Formula, Symmetry, System, Theory, Remark, Result, experiment
Al2As2InP(010) surface, Cm, 8.1 Å film, HSE06@PBE, -, calculated energy gap 1.93 eV, -
Li6PtPb2, P-62m, "Sn substituting for Pb, 1 in 6", PBEsol, "doubtful: the cells may differ in a second way, such as a distortion that only some of them made, so their differences needn't come from the stated change", mean dopant–neighbour distance over the 11 closest atoms 2.922 Å, -
Cd2Pb3Te5(100) surface, C2/m, 12.8 Å film, PBE, doubtful: it includes the strain energy of another functional's geometry, γ_surf 0.25 J/m2, -
Br5ClCrV, -, freestanding sheet, MACE-MPA-0 (machine-learned potential), -, formation energy per atom -1.08 eV per atom, -
Zr4NbN5, C2/m, "O substituting for N (next to 6 Zr), 20% O", WC, -, electronic density of states near the Fermi level (within about 0.4 eV) 0.334 states/eV per atom, -
N7NbTi6, R-3m, "C substitutional on N (site 1 of 4), 4.76% C", r2SCAN, -, electronic density of states near the Fermi level (within about 0.4 eV) 0.408 states/eV per atom, -
magnesium germanium phosphide(110) surface, I-42d, 8.2 Å film, SCAN, -, CBM depth below vacuum 4.37 eV, -
C3Mo2Nb3Ti, P3m1, -, PBE, -, a-axis lattice constant 3.095 Å; c 14.54 Å, -
cesium hexabromoselenate(111) surface, Fm-3m, 18.5 Å film, r2SCAN, -, γ_surf 0.09 J/m2, -
GeO8SiZr2, I-4, "neutral antisite Ge on the Zr sublattice (site 2 of 2), 24-atom cell, from the pure elements", SCAN, doubtful: it includes the strain energy of another functional's geometry, formation energy 9.37 eV, -
calcium selenite(110) surface, Pnma, 10.3 Å film, PBE, -, mean nearest-neighbor separation 1.840 Å; film thickness (nucleus to nucleus) 10.00 Å; minimum nearest-neighbour distance 1.691 Å, -
Ta2VC3, Immm, -, PBE, -, formation energy per atom -0.57 eV per atom, -
lithium niobite(11-20) surface, P6_3/mmc, 7.2 Å film, HSE06@PBE, -, calculated direct band gap 0.824 eV, -
Ba2PdO3, -, "(100) film, about 10 Å thick, with Ca for the outermost Ba", r2SCAN, -, electronic density of states near the Fermi level (within about 0.2 eV) 0.244 states/eV per atom, -
Si4Sn3Ge, P-43m, -, r2SCAN, -, a-axis lattice constant 5.899 Å, -
GaLi2Pt(110) surface, F-43m, 8.5 Å film, PBE, -, vacuum work function 3.84 eV, -
FePdSi2Zr(100) surface, I-4m2, 7.7 Å film, PBEsol, doubtful, vacuum work function 4.19 eV, -
GdPt3, Pm-3m, "(111) surface, 4.7 Å film", PBE, -, electronic density of states near the Fermi level (within about 0.2 eV) 1.057 states/eV per atom; spin polarisation near the Fermi level -1.48 %; max. atomic spin moment ms 6.925 μB, -
SbPO4, P21/m, "(010) surface, 10.9 Å film", PBEsol, -, γ_surf 0.18 J/m2, -
B8N5P3, Cm, -, PBEsol, doubtful, electron band mass 0.41 mₑ, -
FePt(10-10) surface, R-3m, 4.7 Å film, PBEsol, -, electronic density of states near the Fermi level (within about 0.2 eV) 0.943 states/eV per atom; spin polarisation near the Fermi level -56.10 %; max. atomic spin moment ms 2.966 μB, -
AlCdInO4(11-20) surface, R3m, 5.0 Å film, PBE+D3, doubtful: it includes the strain energy of another functional's geometry, γ_surf 1.27 J/m2, -
zinc-blende CdTe, F-43m, "(110) surface, 9.4 Å film", r2SCAN+D4, -, CBM depth below vacuum 3.67 eV, CdTe (F-43m): electron affinity = 4.5 eV (300 K)
AlGaIn4N6, Cm, -, PET-MAD-S 1.6 (machine-learned potential), -, VRH shear modulus G 73.61 GPa; isotropic Young's modulus in the Voigt–Reuss–Hill (VRH) scheme 191.1 GPa; maximum zone-centre phonon frequency ω_max of the modelled cell 674.2 cm^-1; Al5GaN6–In5GaN6 mixing energy (P31m endmembers as reference) 3.225 meV atom⁻¹; νH 0.298; HV (empirical estimate) 11.12 GPa, -